Computed values

Crystal & Space group & Functional & Result \\
\hline
Ba9Ni4Sn5O27 & Cm & HSE06 & calculated smallest valence-to-conduction band separation at the same k-point 3.37 eV; calculated fundamental gap including spin–orbit effects 3.30 eV \\
CsTa9W4GaBi4 & Pmma, #51 & r²SCAN & magnetization M 0.00 Bohr magnetons per atom \\
indium aluminum phosphide In7AlP8 & F-43m, #216 & r2SCAN+rVV10 & atomic volume 24.8 Å3/atom \\
Gd4NiSi3O13 & P63, #173 & r2SCAN, with faces that a learned potential relaxed and DFT didn't & E_f (5 nm NP, from slabs relaxed by MLIP, not DFT) -3.091 eV atom⁻¹ \\